Calculated properties

GaAl4P2As3 in I-4m2, +0.75% uniaxial strain along [110] | LAK | volume 22.5 Å³/atom
hexagonal CuInTi in P6₃/mmc | AM05 | volume 16.2 Å³/atom
Ba2CdB2O6 in C2/m, +2% uniaxial strain along [010] | r²SCAN | volume 13.7 Å³/atom
trigonal CMoN₅Ta₅ in P3m1 | HSE06 | volume 10.7 Å³/atom